Computed values

Formula  Symmetry  Case  Method  Length of the most stretched In–P bond at 17.5% shear strain [Å]  Length of the most stretched In–P bond at 21% shear strain [Å]  Length of the most stretched In–P bond at 24.5% shear strain [Å]  Length of the most stretched In–P bond at 28% shear strain [Å]  Length of the most stretched In–P bond at 31.5% shear strain [Å]  Length of the most stretched In–P bond at 35% shear strain [Å]
indium(III) phosphide (InP)  F-43m  ordered alloy with Ga substituting for 1 of 8 In atoms, electrically neutral F-43m cell of In7GaP8, shear loading along [11-2] on (111), fully relaxed apart from the imposed shear  DFT-r2SCAN  2.619  2.629  2.640  2.652  2.667  2.684